Simulation summary

Q: What does rVV10 give for orthorhombic CrFeH (space group Pmma)?
A: The wavenumber of the lowest-lying optical phonon at the Brillouin zone centre (negative if imaginary) is 171.9 cm⁻¹.

Q: What does r2SCAN give for tetragonal BaPt$_2$Sb$_2$ (space group I4/mmm)?
A: The crystallographic density D$_x$ is 10.06 g/cm³, the average nearest-neighbour interatomic distance is 2.876 Å, the length of lattice vector a is 4.788 Å, the lattice parameter c is 11.10 Å and the ⟨d$_{NN}$⟩ (Pt site, 4-fold coordination) is 2.678 Å.

Q: What does PET-OMat-S (machine-learned potential) give for CoPd3Ge2Si2 (space group P4mm)?
A: The mean atomic volume is 14.4 Å³ per atom.

Task: estimate the r2SCAN result for rhombohedral BaY$_2$FeO$_6$ (space group R$\bar{3}$).
Answer: ΔE$_f$ -2.80 eV per atom